With r²SCAN+rVV10, we obtain for the band of the symmetric Si-Cl stretch of Cl bonded to Si (mixed with the Si-Si stretch of SiH bonded to two Cl and Si; one mode per cell) at the reacting site after the step SiH2Cl2(g) → SiHCl2* + H* (at an adatom and the nearest rest atom (bare Si and bare Si)) on clean Si(111)-(2×2) adatom surface (1.5 nm² cell) (remark: the product may have lower forms) a harm. freq. of 534 cm⁻¹ and a harmonic band position after H → D exchange of 503 cm⁻¹.

With HSE06 hybrid DFT, we obtain for hafnium at the aluminum position adjacent to an oxygen vacancy defect (Hf$_\text{Al}$–Vac$_\text{O}$) in corundum (Al$_{2}$O$_{3}$) (charge -1, spin 1, about C1 symmetry, nucleus: O with 4 Al at 1.86 to 1.96 Å, 3.44 Å from the atom with the most spin) (remark: the ground state is unsure) an integrated p spin density inside the atomic PAW sphere of 0.014 electrons.

Calculations on the reaction O-H* + GaMe2(OiPr) → O-GaMe(OiPr)* + CH4 (first ligand exchange) on hydroxylated beta-Ga$_{2}$O$_{3}$ (010) surface with 5.8 terminal and 5.8 bridging OH groups per square nanometre (1.37 nm² cell) with r²SCAN+rVV10 (remark: this method missed its lab check on barriers; a higher saddle may lie on the way; other bonds change too) yield an activation energy with respect to the adsorbed reactant of 1.29 eV, an apparent barrier referenced to separated reactants of -0.74 eV, a reverse activation barrier measured from the adsorbed final state of 1.89 eV and an overall kinetic barrier for reaction and desorption (largest cumulative climb between any state and a later one) of 1.29 eV.

With HSE06+D3(BJ)//r²SCAN+rVV10, we obtain for a 6-atom Nb cluster on α-cristobalite SiO2(101) with 4.9 single silanols per nm² (lowest form found, unreacted with the surface) (remark: the same calculation in r2SCAN+rVV10 missed its lab check; rests on an intact structure that is metastable against reacting with the surface) a cluster binding energy per atom vs. separated adatoms on the surface (positive = bound) of 2.96 eV, a binding energy per atom relative to free atoms (positive = bound) of 4.02 eV and an energy cost of dividing into two surface-bound clusters with 4 and 2 atoms of 5.17 eV.